HSE06 gives Cr_Zr in monoclinic zirconia in P21/c, monoclinic (ground-state configuration in each charge state) (remark: the supercell may bias an open shell's anisotropy; not checked against measurements) a change in formation energy at a hydrostatic volume change of -1.5% (charge -2, Fermi level at the valence band top) of 68 meV, a change in formation energy at a hydrostatic volume change of +1.5% (charge -2, Fermi level at the valence band top) of -54 meV, a change in formation energy at -2% biaxial strain in the (001) plane (charge -2, Fermi level at the valence band top) of 404 meV, a change in formation energy at +2% biaxial strain in the (001) plane (charge -2, Fermi level at the valence band top) of -290 meV, a change in formation energy at -1% strain under uniaxial stress along [100] (charge -2, Fermi level at the valence band top) of 73 meV and a change in formation energy at +1% strain under uniaxial stress along [100] (charge -2, Fermi level at the valence band top) of -78 meV.
HSE06 gives a V_Si-P_Si pair in hafnium silicate in I41/amd, tetragonal (ground-state configuration in each charge state) (remark: the supercell may bias an open shell's anisotropy; not checked against measurements) a change in formation energy at a hydrostatic volume change of -1.5% (charge 0) of 28 meV, a change in formation energy at a hydrostatic volume change of +1.5% (charge 0) of -61 meV, a change in formation energy at -2% biaxial strain in the (001) plane (charge 0) of 146 meV, a change in formation energy at +2% biaxial strain in the (001) plane (charge 0) of -307 meV, a change in formation energy at -1% strain under uniaxial stress along [100] in the most favourable orientation (charge 0) of 36 meV and a change in formation energy at +1% strain under uniaxial stress along [100] in the most favourable orientation (charge 0) of -77 meV.
RPBE predicts that Rh on Co's site in hcp Co in P63/mmc (remark: this method missed its lab check) has a change in formation energy at a hydrostatic volume change of -1.5% of 84 meV, a change in formation energy at a hydrostatic volume change of +1.5% of -80 meV, a change in formation energy at -2% biaxial strain in the (001) plane of 186 meV, a change in formation energy at +2% biaxial strain in the (001) plane of -161 meV, a change in formation energy at -1% strain under uniaxial stress along [100] of 26 meV and a change in formation energy at +1% strain under uniaxial stress along [100] of -24 meV.
HSE06 predicts that Si on Ga's site next to interstitial F in wurtzite GaN in P63mc (in its lowest form at each charge) (remark: not checked against measurements) has a change in formation energy at a hydrostatic volume change of -1.5% (charge 0) of 40 meV, a change in formation energy at a hydrostatic volume change of +1.5% (charge 0) of -38 meV, a change in formation energy at -2% biaxial strain in the (001) plane (charge 0) of 81 meV, a change in formation energy at +2% biaxial strain in the (001) plane (charge 0) of -74 meV, a change in formation energy at -1% strain under uniaxial stress along [100] in the most favourable orientation (charge 0) of 11 meV and a change in formation energy at +1% strain under uniaxial stress along [100] in the most favourable orientation (charge 0) of -18 meV.
HSE06 gives a F_i-Te_Si pair in diamond cubic silicon (ground-state configuration in each charge state) (remark: unreliable, as a carrier is only weakly bound; a charge isn't stable at this strain) a change in formation energy at a hydrostatic volume change of -1.5% (charge 0) of 182 meV, a change in formation energy at a hydrostatic volume change of +1.5% (charge 0) of -178 meV, a change in formation energy at -2% biaxial strain in the (001) plane in the most favourable orientation (charge 0) of 250 meV, a change in formation energy at +2% biaxial strain in the (001) plane in the most favourable orientation (charge 0) of -388 meV, a change in formation energy at -1% strain under uniaxial stress along [110] in the most favourable orientation (charge 0) of 53 meV and a change in formation energy at +1% strain under uniaxial stress along [110] in the most favourable orientation (charge 0) of -112 meV.
HSE06 gives V_As in cubic aluminum arsenide (ground-state configuration in each charge state) (remark: not checked against measurements) a change in formation energy at a hydrostatic volume change of -1.5% (charge +1, Fermi level at the valence band top) of -92 meV, a change in formation energy at a hydrostatic volume change of +1.5% (charge +1, Fermi level at the valence band top) of 74 meV, a change in formation energy at -2% biaxial strain in the (001) plane in the most favourable orientation (charge +1, Fermi level at the valence band top) of -86 meV, a change in formation energy at +2% biaxial strain in the (001) plane in the most favourable orientation (charge +1, Fermi level at the valence band top) of 204 meV and a change in formation energy at +1% strain under uniaxial stress along [110] in the most favourable orientation (charge +1, Fermi level at the valence band top) of 48 meV.
HSE06 gives N_i in monoclinic gallium oxide (ground-state configuration in each charge state) (remark: the supercell may bias an open shell's anisotropy; not checked against measurements) a change in formation energy at a hydrostatic volume change of -1.5% (charge +1, Fermi level at the valence band top) of 196 meV, a change in formation energy at a hydrostatic volume change of +1.5% (charge +1, Fermi level at the valence band top) of -192 meV, a change in formation energy at -2% biaxial strain in the (001) plane (charge +1, Fermi level at the valence band top) of 166 meV, a change in formation energy at +2% biaxial strain in the (001) plane (charge +1, Fermi level at the valence band top) of -30 meV, a change in formation energy at -1% strain under uniaxial stress along [100] (charge +1, Fermi level at the valence band top) of 13 meV and a change in formation energy at +1% strain under uniaxial stress along [100] (charge +1, Fermi level at the valence band top) of -10 meV.
HSE06 gives Mo_i in 4H-silicon carbide in P63mc, hexagonal (ground-state configuration in each charge state) (remark: not checked against measurements) a change in formation energy at a hydrostatic volume change of -1.5% (charge +1, Fermi level at the valence band top) of 318 meV, a change in formation energy at a hydrostatic volume change of +1.5% (charge +1, Fermi level at the valence band top) of -305 meV, a change in formation energy at -2% biaxial strain in the (001) plane (charge +1, Fermi level at the valence band top) of 1035 meV, a change in formation energy at +2% biaxial strain in the (001) plane (charge +1, Fermi level at the valence band top) of -807 meV, a change in formation energy at -1% strain under uniaxial stress along [100] in the most favourable orientation (charge +1, Fermi level at the valence band top) of 252 meV and a change in formation energy at +1% strain under uniaxial stress along [100] in the most favourable orientation (charge +1, Fermi level at the valence band top) of -147 meV.